Ag₅Ti₂ [I4/mmm], (110) surface plane, 10.2 Å film / BEEF-vdW / DOS near EF (about ±0.2 eV) 0.728 states/eV per atom
GaPt₅Mg [P4/mmm], As substitutional on Ga, 1 in 4 / AM05 (remark: doubtful: it includes the strain energy of another functional's geometry) / ΔE_sub -0.24 eV
LiNaO₂ [P6₃/mmc] / WC / computed electronic band gap 1.66 eV
Rh₃TiZr₂ [Immm], neutral antisite Rh on the Zr sublattice, 36-atom cell, from the pure elements / r²SCAN+rVV10 (remark: doubtful: it includes the strain energy of another functional's geometry) / defect formation energy 1.88 eV
Sc₂LaNO₂ [P3̄m1] / MS0 / DOS near EF (about ±0.2 eV) 0.161 states/eV per atom
HfZrTaSe6 [P3m1], Nb substituting for Ta, 1 in 4 / r²SCAN+D3(BJ) / DOS near EF (about ±0.4 eV) 0.272 states/eV per atom
LaScNiP2 [P63mc], (10-10) surface, 10.4 Å film / GGA-PBEsol / DOS near EF (about ±0.2 eV) 0.569 states/eV per atom
In2CrMnO6 [P1] / GGA-PBEsol / highest spin magnetic moment among all atomic sites 3.414 μ_B
Ni₂Co₂Fe₃ [R3m] / GGA-PBEsol / E_f 0.06 eV per atom
Ga₅In₃Se₆S₂ [Pm], Si substitutional on Ga (site 4 of 5), 1 in 10 / r²SCAN+D3(BJ)-ATM (remark: doubtful) / ΔE_sub 1.91 eV
Au₃W [Fm3̄m] / GGA-PBEsol / E_f 0.52 eV per atom
ZnCd₇SeTe₇ [R3m], neutral Te monovacancy (site 6 of 7), 48-atom cell / r²SCAN / avg. 1NN radial relaxation around the defect (+ outward, − inward) -0.138 Å / largest host-atom relaxation distance 1.288 Å